YRhNiB2C in I-4m2, (100) surface, 5.4 Å film by r2SCAN => specific surface energy 2.39 J m-2